- initially bare Ge(100), with buckled dimers (p(2×2)), after adsorbing 9.4 N per nm², reaction 1/2 N2(g) → N(surface), 1.28 nm² cell: rev-vdW-DF2//r2SCAN+rVV10 (remark: r2SCAN+rVV10 missed its lab check on metals; a rebuilt layer, which a real surface needn't reach) mean ΔE_rxn from zero up to this coverage 0.18 eV, mean ΔE_rxn from 6.2 nm⁻² up to this coverage 0.20 eV
- polar orthorhombic (Pca21) ZrO2 with Ge on 6.25% of the cation sites, (001) film at -1% biaxial strain, one quasi-random Zr30Ge2O64 cell, uniform polarization reversal through the tetragonal structure: r2SCAN (remark: not checked against measurements) polarization switching barrier 23.2 meV per formula unit, energy difference between the reversed and initial states at fixed dopant positions 10.7 meV per formula unit, ferroelectric polarization Ps along c, half of the total reversal 2P_s 45.0 μC cm⁻²
- a-InGaZnO₄ (cooling rate 3 K/ps), O atom (bonded to 1 Ga and 3 Zn; 3.00 Å from the defect) at an O vacancy (charge +2; the missing O was bonded to 2 Ga and 1 Zn; nearest metals Ga at 1.9 Å, Ga at 2.0 Å, Zn at 2.7 Å, Zn at 2.8 Å and Zn at 3.2 Å): r2SCAN (remark: such values missed their lab check; a learned potential made the glass; the sign means little, as η is near 1) nuclear quadrupole coupling constant C_Q of ¹⁷O 2.31 MHz, EFG tensor asymmetry 0.94
- HfSiO₄ (I4₁/amd), V(Si), charge -2, spin 1, about C2 symmetry, nucleus: Hf with 8 O at 2.05 to 2.27 Å, 2.05 Å from the atom with the most spin, mean of 2 alike: DD-PBE0 on HSE06 geometries (remark: this charge is never the stable one; the isotropic part lacks core polarization) ¹⁷⁷Hf isotropic hyperfine parameter a_iso -4.18 MHz, ¹⁷⁷Hf anisotropic hyperfine parameter b (A∥ = a + 2b) 1.35 MHz
- surface Lu vacancy on Lu-terminated LuSi(010) (CrB structure), ideal cut, lowest-energy termination: PBEsol (remark: the same calculation in r2SCAN missed its lab check on pure metals' adatoms; uses lower magnetic states in which it wasn't relaxed; this ideal face wouldn't be stable in equilibrium) migration barrier parallel to [001] 2.92 eV, activation energy Q for [001] diffusion, formation plus migration, at exact stoichiometry and 300 °C 3.47 eV, migration barrier across [001] 3.05 eV, activation energy for diffusion perpendicular to [001] (formation + migration), stoichiometric crystal at 300 °C 3.61 eV
- otherwise H-covered Si0.25Ge0.75(001)-2×1, band of the antisymmetric Si-H stretch of SiH3 bonded to Si (4 modes per cell) at the reacting site after the step Si2H6(g) → SiH3* + SiH3* (at the two atoms of one dimer (bare Si and bare Si)), 2.5 nm² cell: r2SCAN+rVV10 (remark: the product may have lower forms) ν̃_harm of the band's lowest-wavenumber component 2205 1/cm, highest harmonic normal-mode frequency within the band 2211 1/cm
- amorphous In-Ga-Zn oxide (In:Ga:Zn = 1:3:2), O atom (bonded to 1 In, 2 Ga and 1 Zn; 3.24 Å from the defect) at an O vacancy (charge 0; the missing O was bonded to 2 In and 1 Ga; nearest metals In at 1.6 Å, Ga at 1.9 Å, In at 2.0 Å, Ga at 3.2 Å and Ga at 3.2 Å): HSE06 on r2SCAN geometries (remark: such values missed their lab check; a learned potential made the glass) nuclear quadrupole coupling constant C_Q of ¹⁷O -1.67 MHz
- CHCC* dissociation into CH* and C2* on Ru(101̄5): RPBE//rev-vdW-DF2 activation energy (Ea) relative to the adsorbed reactant state 1.18 eV
- 2H-AlN, O(N)-V(Al) pair, charge +1, spin 3/2, about Cs symmetry, nucleus: Al with 4 N at 1.87 to 1.89 Å, 1.89 Å from the atom with the most spin, mean of 2 alike: r2SCAN on HSE06 geometries (remark: a state with opposed spins is lower; the ground state is unsure) ²⁷Al quadrupolar coupling constant 3.97 MHz, N↑ − N↓ in the atom's Voronoi cell -0.002 electrons
- SiO₂ glass, one He atom, at one cell's bottleneck, in a ring of 7 Si and 7 O atoms, centred 2.12 Å from the nearest atom of the undisturbed glass, closest contact He to O 2.35 Å: r2SCAN+rVV10 (remark: a learned potential made the glass) jump length across the barrier 3.8 angstrom, largest net host-atom displacement for the hop across the barrier 0.1 angstrom, energy barrier for that single jump from its higher-energy side at coarser settings 0.20 eV, hopping barrier for that one jump from its deeper minimum, using coarser settings 0.23 eV
- AlH(CH₃)₂ adsorbed on CoAl(110) exposing both Al and Co atoms: RPBE//rev-vdW-DF2 (remark: the same calculation in rev-vdW-DF2 missed its lab check on binding energies; some starts fell apart, so it may be short-lived) harmonic-oscillator adsorption free energy at 10 Pa, 200 °C -0.55 eV, harmonic-oscillator adsorption free energy at 10 Pa, 300 °C -0.30 eV, harmonic-oscillator adsorption free energy at 10 Pa, 400 °C -0.05 eV
- nickel silicide (NiSi) (Pnma), Siᵢ, having pushed one Ni off its site: RPBE + dilute-defect thermodynamics (remark: not checked against measurements) effective E_f of the defect in stoichiometric material at low T 2.71 eV